{"formula": "yttrium digermanate", "sg": "C2/m", "xc": "HSE06", "calculated smallest direct band-gap energy Eg,dir [eV]": 5.90, "calculated electronic band gap Eg with SOC included [eV]": 5.90}